Calculated properties

At the optB88-vdW//rev-vdW-DF2 level, splitting of Rh(CH<sub>2</sub>CHCH<sub>2</sub>)<sub>2</sub>* into co-products Rh(CH<sub>2</sub>CHCH<sub>2</sub>)* and CH<sub>2</sub>CHCH<sub>2</sub>* on the (111) face of rhodium (remark: the same calculation in rev-vdW-DF2 missed its lab check) shows an intrinsic activation energy of the surface step, from the adsorbed reactant of 0.36 eV.
At the transition-state theory on rev-vdW-DF2 on r2SCAN+rVV10 geometries level, one HF molecule in non-crystalline SiO<sub>2</sub> (remark: not checked against measurements; a learned potential made the glass; uncertain by an order of magnitude or more; a real film may be far more permeable; in some cells a lower path may be missing, or one of the path's saddles is unconfirmed, so the barrier may be too low) shows a log10 of the permeability coefficient in mol/(m·s·Pa) at infinite dilution and 200 °C, median over 5 simulation cells of -16.7, a log10 of the permeability coefficient in mol/(m·s·Pa) at infinite dilution and 400 °C, median over 5 simulation cells of -16.1 and a log10 of the permeability coefficient in mol/(m·s·Pa) at infinite dilution and 900 °C, median over 5 simulation cells of -15.5.
According to r2SCAN+rVV10//PBE0-D3(BJ), the gas-phase reaction Al(dmap)(CH3)2 → Al(dmap)(CH3) + CH3 (dmap: 1-dimethylamino-2-propoxide) (remark: not checked against measurements) has a ΔH<sub>r</sub>(T = 298 K) of 335.3 kJ/mol.
According to r2SCAN+rVV10, a surface Si atom (bonded to H, Si and 4 Ti; level with the adsorbate-free surface's top heavy atom) beside reacted trisilylamine (split into H8NSi3 (on Si and Ti) and H (on Si and Ti)) on bare C54-TiSi2(001) (coverage 0.64 per nm²) (remark: the thin slab distorts; the surface is metastable, as it has a lower form; other products may be lower) has a Si–H bond length of 1.65 Å, a silicon–silicon bond length of 2.53 Å, a shortest Si-Ti bond distance of 2.58 Å and a Si-Ti bond length (max) of 2.87 Å.
At the ωB97M-V//ωB97X-D3(BJ) level, gaseous PdBr (name: palladium monobromide) (remark: not checked against measurements) shows a vertical EA of 2.03 eV, an electron affinity E(optimized neutral) − E(optimized anion) of 2.07 eV and a VDE of the anion of 2.08 eV.
At the r2SCAN level, monoclinic (P21/c) HfO2 with Al on 6.25% of the cation sites and compensating vacancies on 1.56% of the O sites (clamped to the polar phase's (111) plane at -2% biaxial strain, in its own lowest orientation, one quasi-random Hf30Al2O63 cell) (remark: not checked against measurements; the polar phase is strongly distorted; the monoclinic phase is strongly distorted) shows an energy difference from the polar Pca2_1 film, E − E<sub>film</sub>(Pca2_1) of -12.0 meV per formula unit.
At the r2SCAN+rVV10 level, B-doped wurtzite Al<sub>0.67</sub>Sc<sub>0.33</sub>N with B on 4.17% of cation sites (σ = 0, single SQS configuration, Al<sub>30</sub>Sc<sub>16</sub>B<sub>2</sub>N<sub>48</sub>) shows a mass per unit volume of 3.390 g/cm^3, an effective polar phonon frequency perpendicular to the c axis of 607 cm⁻¹ and an effective polar phonon frequency (∥ c) of 462 cm⁻¹.
At the r2SCAN ΔSCF on r2SCAN+rVV10 geometries level, a Ta atom (bonded to 5 N) of intact adsorbed Ta(NMe2)5 on O(2×2)/Ru(0001) surface with hcp-site O at 1/4 ML coverage (surface concentration Γ = 0.99 nm⁻²) (remark: not checked against measurements; less sure for a transition metal in a compound) shows a core-level Ta 4f7/2 binding-energy shift (relative to Ta bonded to 5 N in gaseous Ta(NMe2)5, after adding the adsorbate-free surface's work function) of 0.37 eV, an initial-state part of the Ta 4f7/2 shift (relative to Ta bonded to 5 N in gaseous Ta(NMe2)5, after adding the adsorbate-free surface's work function) of 1.83 eV and a final-state (screening) part of the Ta 4f7/2 shift (relative to Ta bonded to 5 N in gaseous Ta(NMe2)5, after adding the adsorbate-free surface's work function) of -1.46 eV.
At the HSE06 level, Sr on Sn's site in Zn2SnO4 (P4122) (remark: this charge state isn't settled) shows a nearest-neighbour Sr–O distance, charge state +2 of 2.29 Å, a Sr off-site displacement, q = +2 of 2.10 Å, a nearest-neighbour Sr–O distance, charge state 0 of 2.30 Å, a Sr off-site displacement, q = 0 of 0.30 Å, a nearest-neighbour Sr–O distance, charge state -1 of 2.30 Å and a Sr off-site displacement, q = -1 of 0.20 Å.
According to ωB97M-V//ωB97X-D3(BJ), CF<sub>3</sub> elimination from gaseous CF<sub>3</sub>CF<sub>2</sub>CHF<sub>2</sub>⁺ yielding CHF<sub>2</sub>CF<sub>2</sub>⁺ (parent molecule: 1,1,1,2,2,3,3-heptafluoropropane) (remark: not checked against measurements) has an energy change on dissociation at 0 K of 1.11 eV.
According to ωB97X-D3(BJ), an intermediate of the gas-phase ligand exchange Ti(N(CH3)2)4 + SiH2Cl2 → Ti(N(CH3)2)3Cl + SiH2ClN(CH3)2 (singlet, with both the old and the new bonds, off the path) has a Si-N bond distance (bond that forms during the reaction) of 1.97 Å and a Si-N Mayer bond order (bond formed by the reaction) of 0.61.
At the RPBE level, a single V atom adsorbed on Co(0001) (remark: functionals disagree on its spin) shows a nearest-neighbour distance to Co at the preferred adsorption site of 2.24 Å, a vertical distance above the outermost atom of the clean surface, at the minimum-energy site of 1.68 Å, a Bader charge at the preferred adsorption site of 0.67 e, an absolute Hirshfeld spin moment of the adatom at its most stable site of 2.17 μB and a hcp-hollow energy minus fcc-hollow energy of -0.195 eV.
According to PBEsol, antipolar orthorhombic (Pbca) HfO2 with Ba on 3.12% of the cation sites and compensating vacancies on 1.56% of the O sites (clamped to the polar phase's (001) plane at -1% biaxial strain, in its own lowest orientation, one quasi-random Hf31BaO63 cell) (remark: not checked against measurements) has an energy difference from the polar Pca2_1 film, E − E<sub>film</sub>(Pca2_1) of -21.7 meV per formula unit.
At the r2SCAN-D4//ωB97X-D3(BJ) level, the gas-phase dissociation RuI(CO) → RuI + CO (remark: not checked against measurements; a ground state's spin is unsure) shows a bond dissociation energy at 0 K of 2.24 eV.
At the PBEsol level, Sc-doped wurtzite GaN with Sc on 16.7% of cation sites ((0001) film, +3% biaxial strain, Ga<sub>40</sub>Sc<sub>8</sub>N<sub>48</sub> SQS cell, homogeneous polarization switching via the h-BN-like structure) (remark: not checked against measurements) shows a ferroelectric switching barrier of 281.4 meV per formula unit and an E<sub>reversed</sub> − E<sub>initial</sub> (dopants fixed in place) of 0.0 meV per formula unit.
According to LDA, tetragonal (P42/nmc) Hf0.5Zr0.5O2 with Zn on 9.38% of the cation sites and compensating vacancies on 4.69% of the O sites (stress-free, one quasi-random Zr15Hf14Zn3O61 cell) (remark: not checked against measurements; the tetragonal cell is distorted, and is tetragonal only on average) has a calculated E<sub>g</sub> (counting any defect levels) of 3.72 eV.
At the r2SCAN level, an O atom (bonded to 2 Ga and 1 Zn; 2.94 Å from the defect) at an O vacancy (charge 0; the missing O was bonded to 2 In and 1 Ga; nearest metals In at 1.9 Å, In at 1.9 Å, Ga at 3.0 Å, In at 3.1 Å and Ga at 3.5 Å) in amorphous InGaZnO<sub>4</sub> (a-InGaZnO<sub>4</sub>) (remark: not checked against measurements; a learned potential made the glass; with the core hole its sign may differ) shows an initial-state O 1s core-level shift (CLS) from the mean O binding energy in the defect-free film of 0.61 eV and an initial-state O 1s core-level shift (CLS) from the same atom's binding energy in the pristine structure of 0.51 eV.
According to r2SCAN+rVV10, substitutional Cd on the Ga site in freestanding GaSe monolayer (remark: a lower bound, as the guest's own compounds aren't counted; not checked against measurements) has an E<sub>f</sub>(q = 0), Ga-rich, μ_Cd = μ(hcp Cd) of 1.25 eV and an E<sub>f</sub>(q = 0), Se-rich, μ_Cd = μ(hcp Cd) of -0.01 eV.
According to DD-RSH-CAM, a Sb<sub>Al</sub> center in ScAl<sub>7</sub>N<sub>8</sub> (scandium aluminum nitride) (Cm, no. 8) (chemically ordered alloy, 2a site, 4 N neighbors, mean bond length 1.91 Å) has a nearest-neighbour Sb–N distance, charge state +2 of 1.95 Å, a Sb off-site displacement, q = +2 of 0.03 Å, a nearest-neighbour Sb–N distance, charge state 0 of 2.05 Å, a Sb off-site displacement, q = 0 of 0.07 Å, a nearest-neighbour Sb–N distance, charge state -1 of 2.17 Å and a Sb off-site displacement, q = -1 of 0.22 Å.
At the r2SCAN+rVV10 level, the reaction Al* + 3 F* + 2 H(Me2amd)(g) → Al vacancy + AlF(Me2amd)2(g) + 2 HF(g) (Me2amd = N,N'-dimethylacetamidinate) at a top Al atom (originally bonded to 3 F and 3 O) on fluorinated alpha-Al<sub>2</sub>O<sub>3</sub>(0001), 10.2 F/nm² (reconstructed surface, 1.37 nm² cell) (remark: this method missed its lab check on which materials etch; the starting site has a lower form; the surface has many rebuilt forms, and lower ones may exist) shows an energy change of the overall reaction per etched atom of 4.93 eV.
According to RPBE, tantalum at the [1-10] tilt Σ11 (113) symmetric coincidence-site-lattice grain boundary in FCC Ir (1 solute atom per 0.86 nm²) (remark: the same calculation in r2SCAN missed its lab check) has a segregation energy at the most stable site, relative to a substitutional site in bulk Ir (negative = favorable segregation) of -0.08 eV.
At the r2SCAN level, magnesium interstitial migration in 4H-carborundum (path: the lowest for long-range travel within one plane, charge +2) (remark: not checked against measurements) shows a migration barrier of 2.50 eV, a volume of migration, defined as +∂E<sub>m</sub>/∂p of 4.0 Å³, a slope of migration energy vs. tensile biaxial strain in the (001) plane of 85 meV/%, a (∂E<sub>m</sub>/∂ε)_min over orientations, uniaxial stress along [100], tension positive of 18 meV/% and a largest (most positive) strain coefficient of the migration energy among orientations, under uniaxial tension along [100] of 62 meV/%.
At the CCSD(T)//ωB97X-D3(BJ) level, the gas-phase dissociative electron attachment e⁻ + RuMe(CO)2 → RuMe(CO)⁻ + CO (remark: not checked against measurements; a ground state's spin is unsure) shows a thermochemical threshold at 0 K of 0.35 eV.
According to r2SCAN, an H atom (neighbours In at 2.00 Å (which has 5 O), In at 2.03 Å (4 O); nearest O at 2.47 and 2.49 Å) at interstitial H (charge -1; as H on metal; nearest metals In at 2.0 Å, In at 2.0 Å, In at 2.6 Å, In at 2.8 Å and In at 3.4 Å) in amorphous In<sub>2</sub>O<sub>3</sub> (a-In<sub>2</sub>O<sub>3</sub>) (remark: such values missed their lab check, which had only other elements; a learned potential made the glass; usually not the lowest form at this charge) has a C_Q(²H) of 0.043 MHz and a quadrupolar asymmetry parameter η<sub>Q</sub> of 0.14.